DFT results

CuRbAsCl6 (C2, No. 5)
functional: r2SCAN+U+rVV10
nearest neighbours (Cu–Cl): 2.24 Å
nearest neighbours (As–Cl): 2.32 Å
nearest neighbours (Rb–Cl): 3.21 Å

BaSrCN2Cl2 (Cm, No. 8)
functional: DFT (r2SCAN)
nearest neighbours (C–N): 1.23 Å
nearest neighbours (Sr–N): 2.63 Å
nearest neighbours (Ba–N): 2.75 Å
nearest neighbours (Sr–Cl): 3.02 Å

VRb4Br6 (R-3c, No. 167)
functional: r2SCAN+U+rVV10
nearest neighbours (V–Br): 2.70 Å
nearest neighbours (Rb–Br): 3.32 Å

HgMgSe2 (Pna2_1, No. 33)
functional: r2SCAN+rVV10
nearest neighbours (Mg–Se): 2.56 Å
nearest neighbours (Hg–Se): 2.66 Å

Mg7Ag12Ga (R3m)
functional: DFT (r2SCAN)
nearest neighbours (Ag–Ga): 2.76 Å
nearest neighbours (Mg–Ag): 2.77 Å
nearest neighbours (Ag–Ag): 2.83 Å

Pd9CaBa2 (R-3m, No. 166)
functional: DFT (r2SCAN)
nearest neighbours (Pd–Pd): 2.70 Å
nearest neighbours (Ca–Pd): 3.15 Å
nearest neighbours (Ba–Pd): 3.17 Å

Sc6SiAs2S3 (C2/m, No. 12)
functional: DFT (r2SCAN)
nearest neighbours (Sc–Si): 2.64 Å
nearest neighbours (Sc–As): 2.67 Å
nearest neighbours (Sc–S): 2.67 Å

Mn2ZrMgGe2 (P4mm, No. 99)
functional: DFT (r2SCAN)
nearest neighbours (Mn–Ge): 2.58 Å
nearest neighbours (Mg–Ge): 2.76 Å
nearest neighbours (Zr–Ge): 2.78 Å